Crystal & Symmetry & Theory & E − E(I4̄2m ordering) [meV/atom] \\
\hline
Hf3ZrO8 & Pmm2 & GGA-PBE & -0.100 \\